DFT results

crystal; space group; case; method; remark; result
rhombohedral LaAlO3; R-3c; Ca on La's site next to Mg on Al's site; hybrid DFT (HSE06); a level of Ca_La–Mg_Al may be missing; "metastable (0/-) defect level above the top of the valence band 0.81 eV; metastable (0/-) defect level below the bottom of the conduction band 4.65 eV; metastable (-/2-) defect level above the top of the valence band 0.56 eV; metastable (-/2-) defect level below the bottom of the conduction band 4.91 eV"
monoclinic gallium(III) oxide; -; vacancy on the oxygen sublattice paired with tin on the gallium site; hybrid DFT (HSE06); "Sn_Ga–v_O(+3) is lower with its parts further apart; Sn_Ga–v_O(+2) is lower with its parts further apart"; "metastable (3+/2+) defect level above the top of the valence band 2.58 eV; metastable (3+/2+) defect level below the bottom of the conduction band 1.62 eV"
α-aluminum oxide; -; hafnium on the aluminum site paired with chlorine on the oxygen site; DFT (r2SCAN); "Cl_O–Hf_Al(0) is lower with its parts further apart; Cl_O–Hf_Al(-1) is lower with its parts further apart"; metastable (0/-) defect level above the top of the valence band 6.80 eV